| Compound | Symmetry | System | Method | Remark | Result |
|---|---|---|---|---|---|
| the reaction HI* → H* + I* on Mo(110) precovered with 6.2 I per nm² | - | 1.12 nm² cell | harmonic transition-state theory on RPBE//rev-vdW-DF2 | - | log10 of the backward rate constant in site⁻¹ s⁻¹ at 300 °C and unit coverages -4.5 |
| a free-standing (101) film of 6 cation layers cut from tetragonal (P42/nmc) ZrO2 | - | indexed on a 3.6 × 3.6 × 5.2 Å cell, 1×2 cell, bare | r2SCAN+rVV10 | not checked against measurements | average metal–oxygen bond distance for surface O bonded to 2 cations 2.07 Å; average net atomic charge (Bader) of surface oxygen with 2 cation neighbors -1.30 e; average metal–oxygen bond distance for surface O bonded to 3 cations 2.21 Å; average net atomic charge (Bader) of surface oxygen with 3 cation neighbors -1.35 e; average metal–oxygen bond distance for surface O bonded to 4 cations 2.22 Å; average net atomic charge (Bader) of surface oxygen with 4 cation neighbors -1.34 e |
| corundum (Al₂O₃) | - | magnesium replacing aluminum paired with an oxygen vacancy, q = +1 | r2SCAN | such values missed their lab check | initial-state O 1s BE shift vs. pristine bulk (one atom, 2.1 Å from defect center) 0.23 eV; initial-state O 1s BE shift vs. pristine bulk (one atom, 2.2 Å from defect center) 0.03 eV; initial-state O 1s core-level binding-energy shift relative to the perfect crystal (single atom 2.3 Å from the defect center, lower value of the 2 inequivalent sites at that distance) -0.25 eV; initial-state O 1s core-level binding energy shift relative to the pristine crystal for an atom 2.3 Å from the defect center (higher value of 2 inequivalent site types at that distance) -0.18 eV; initial-state O 1s BE shift vs. pristine bulk (one atom, 2.7 Å from defect center) 0.91 eV; initial-state O 1s core-level binding energy shift relative to pristine bulk for an atom 2.9 Å from the defect center (3rd highest value among 3 inequivalent site types at that distance) -0.20 eV |
| atomic Cl adsorbed on Al-terminated γ-TiAl(110) | - | - | r2SCAN+rVV10//rev-vdW-DF2 | the same calculation in rev-vdW-DF2 missed its lab check on binding energies; the slab's lower magnetic state isn't used | harmonic free energy of adsorption at 10 Pa and 200 °C -2.65 eV; harmonic free energy of adsorption at 10 Pa and 300 °C -2.45 eV; harmonic free energy of adsorption at 10 Pa and 400 °C -2.25 eV |
| the reaction Ru(cymene)(tmm)(g) + 38 O3(g) → Ru(s) + 14 CO2(g) + 38 O2(g) + 10 H2O(g) | - | cymene: p-cymene, tmm: trimethylenemethane | RPBE//rev-vdW-DF2 | this method missed its lab check, putting depositions too far uphill | ΔE_elec of reaction -134.08 eV; ΔG at 200 °C with each gas at 1 bar -149.40 eV; ΔG at 300 °C with each gas at 1 bar -152.72 eV; ΔG at 400 °C with each gas at 1 bar -155.96 eV |
| the reaction NH* + O* → OH* + N* on Rh(211) | - | - | RPBE//rev-vdW-DF2 | not checked against measurements | reaction energy for separately adsorbed reactants and products -0.24 eV |
| amorphous Ga-Zn oxide (Ga:Zn = 1:1) | - | Zn atom (bonded to 4 O at 1.98 to 2.09 Å), defect-free, quenched sample 1 | LAK on r2SCAN geometries | such values missed their lab check; a learned potential made the glass | zinc-67 quadrupolar coupling C_Q 7.4 MHz |
| alpha-GeSe | Pnma, orthorhombic | interstitial nitrogen atom, chemical potentials referenced to the elemental phases | r2SCAN+rVV10 with HSE06 band edges | a lower state may be missing; not checked against measurements | energy of defect formation with the Fermi level at the gap centre 1.91 eV; lowest-formation-energy charge state at midgap -1 e |